Computed values

Crystal; Symmetry; Functional; Remark; Result
CdMg₂O₃; Cm, #8; PBE0@PBE; -; calculated band gap 3.5 eV
FeCo₄ZnO₈; R3m, #160; PBEsol; -; volume per atom 9 Å³/atom
Sn3SeS5; R3; HSE06; -; calculated band gap 1.9 eV
Pb₂SeS; P4/mmm, #123; LDA; doubtful: it includes the strain energy of another functional's geometry; energy relative to the composition-weighted average of PbS and PbSe in their Fm3̄m forms 13.22 meV atom⁻¹